Simulation summary

SnSiO4 (P2), -1.5% uniaxial strain along [010] by DFT (PBEsol) => total energy per atom referenced to zero strain 0.408 meV/atom, applied uniaxial stress (σ > 0 for tension) -0.469 GPa
Sc2In3AlN6 (Fmmm), +0.75% shear strain between [010] and [001] by DFT (PBE) => total energy per atom referenced to zero strain 0.289 meV/atom, stress in shear 1.038 GPa
HfZrMoN3 (P3m1), -2.4% biaxial strain in the (0001) plane by MACE-MPA-0 (machine-learned potential) => total energy per atom referenced to zero strain 18.67 meV/atom, average in-plane normal stress (+ tensile, − compressive) -11.13 GPa
Zn2SnSiO6 (R3), +3.38% shear strain between [0001] and [1-100] by CHGNet 0.3.0 (machine-learned potential) => total energy per atom referenced to zero strain 2.291 meV/atom, stress in shear 2.113 GPa
B20 RuGe (#198), +0.75% biaxial strain parallel to (001) by DFT (PBEsol) => total energy per atom referenced to zero strain 1.190 meV/atom, average in-plane normal stress (+ tensile, − compressive) 1.822 GPa
galena (PbS) (#225), -0.75% uniaxial deformation along [001] by DFT-LDA => total energy per atom referenced to zero strain 0.778 meV/atom, applied uniaxial stress (σ > 0 for tension) -1.235 GPa
HfTi3O8 (C2/m), +0.75% uniaxial strain along [001] by PET-OMat-S+D3(BJ) (machine-learned potential) => total energy per atom referenced to zero strain 0.268 meV/atom, applied uniaxial stress (σ > 0 for tension) 1.089 GPa
ScGa3N4 (Pm-3m), +1.5% biaxial strain in the (110) plane by DFT (PBEsol) => total energy per atom referenced to zero strain 6.324 meV/atom, average in-plane normal stress (+ tensile, − compressive) 6.827 GPa
Al2MgO4 spinel (#227), (001) plane strained biaxially by -1.5%, remaining dimensions unchanged by rigid-ion Morse (force field) => total energy per atom referenced to zero strain 6.097 meV/atom, average in-plane normal stress (+ tensile, − compressive) -7.210 GPa
Ti3C2Si (#194), +1% uniaxial deformation along [1-100] by PET-OMat-S (machine-learned potential) => total energy per atom referenced to zero strain 1.097 meV/atom, applied uniaxial stress (σ > 0 for tension) 2.863 GPa
YLaO3 (#156), +3% biaxial strain parallel to (0001) by DFT (PBEsol) => total energy per atom referenced to zero strain 19.42 meV/atom, average in-plane normal stress (+ tensile, − compressive) 6.921 GPa
AuRbC2N2 (#148), +1.6% biaxial strain parallel to (0001) by revPBE => total energy per atom referenced to zero strain 0.409 meV/atom, average in-plane normal stress (+ tensile, − compressive) 0.132 GPa
tetragonal rutile SnO2, (001) plane strained biaxially by +3%, remaining dimensions unchanged by DFT (PBE) => total energy per atom referenced to zero strain 20.00 meV/atom, average in-plane normal stress (+ tensile, − compressive) 7.582 GPa
Ti2SiGe (#11), +0.5% biaxial strain parallel to (001) by PET-OMat-S (machine-learned potential) => total energy per atom referenced to zero strain 0.540 meV/atom, average in-plane normal stress (+ tensile, − compressive) 1.121 GPa
Mo3WS7Te (#156), -1% biaxial strain parallel to (0001) by GFN1-xTB (tight binding) => total energy per atom referenced to zero strain 2.200 meV/atom, average in-plane normal stress (+ tensile, − compressive) -2.052 GPa
Hf3Zr3Al6C10 (P-3m1), -1% uniaxial strain along [0001] by PET-OMAD-S (machine-learned potential) => total energy per atom referenced to zero strain 1.172 meV/atom, applied uniaxial stress (σ > 0 for tension) -3.199 GPa
NbTiO4 (#65), -1% biaxial strain parallel to (100) by PET-OMAD-S (machine-learned potential) => total energy per atom referenced to zero strain 3.836 meV/atom, average in-plane normal stress (+ tensile, − compressive) -5.804 GPa
MoW2O9 (#65), +1.12% shear deformation between [010] and [100] by DFT (PBE) => total energy per atom referenced to zero strain 0.834 meV/atom, stress in shear 1.550 GPa
GeSi3O8 (#5), -1.6% uniaxial deformation along [010] by rigid-ion Morse (force field) => total energy per atom referenced to zero strain 0.470 meV/atom, applied uniaxial stress (σ > 0 for tension) -0.642 GPa
Al3GaSb4 (#160), +0.75% biaxial strain parallel to (0001) by PET-OMat-S (machine-learned potential) => total energy per atom referenced to zero strain 1.135 meV/atom, average in-plane normal stress (+ tensile, − compressive) 0.793 GPa
Bi2HfSrSb4 (#123), +2% biaxial strain parallel to (001) by DFT (PBE) (remark: doubtful: it includes the strain energy of another functional's geometry) => total energy per atom referenced to zero strain -3.405 meV/atom
SnGeSe2 (#166), +1.5% strain along [1-100], no Poisson relaxation by DFT (PBE) => total energy per atom referenced to zero strain 1.551 meV/atom, applied uniaxial stress (σ > 0 for tension) 1.387 GPa
CuCoNb6 (#200), +1.6% uniaxial deformation along [001] by SevenNet-l3i5 (machine-learned potential) => total energy per atom referenced to zero strain 2.197 meV/atom, applied uniaxial stress (σ > 0 for tension) 2.613 GPa
AlTa3C2 MAX phase, (10-10) plane strained biaxially by +2.4%, remaining dimensions unchanged by PET-OMat-S (machine-learned potential) => total energy per atom referenced to zero strain 23.44 meV/atom, average in-plane normal stress (+ tensile, − compressive) 10.87 GPa
OsSi (#221), +1.5% shear deformation between [110] and [001] by DFT (PBEsol) => total energy per atom referenced to zero strain 0.716 meV/atom, stress in shear 1.211 GPa
CuOsZr2 (#123), +1.6% strain along [110], no Poisson relaxation by DFT (PBE) => total energy per atom referenced to zero strain 3.195 meV/atom, applied uniaxial stress (σ > 0 for tension) 3.777 GPa
Zn3InGaO6 (R3m), -1.5% uniaxial strain along [0001] by PET-MAD-S 1.6 (machine-learned potential) => total energy per atom referenced to zero strain 1.518 meV/atom, applied uniaxial stress (σ > 0 for tension) -2.791 GPa
TaScBa2O6 (#123), +1% uniaxial deformation along [100] by rSCAN => total energy per atom referenced to zero strain 1.110 meV/atom, applied uniaxial stress (σ > 0 for tension) 2.761 GPa
Al5GaSb3As3 (#6), +1.5% strain along [001], no Poisson relaxation by PET-MAD-S 1.6+D3(BJ) (machine-learned potential) => total energy per atom referenced to zero strain 2.147 meV/atom, applied uniaxial stress (σ > 0 for tension) 1.757 GPa
CdZn3O4 (Pm), +1.5% biaxial strain in the (001) plane by DFT (PBE) => total energy per atom referenced to zero strain 2.743 meV/atom, average in-plane normal stress (+ tensile, − compressive) 2.292 GPa
ScTaMo2 (P2/m), +2% biaxial strain in the (001) plane by PET-OMAD-S (machine-learned potential) => total energy per atom referenced to zero strain 9.380 meV/atom, average in-plane normal stress (+ tensile, − compressive) 4.324 GPa
rock-salt GaN, +1.6% strain along [111], no Poisson relaxation by DFT-LDA => total energy per atom referenced to zero strain 3.964 meV/atom, applied uniaxial stress (σ > 0 for tension) 8.618 GPa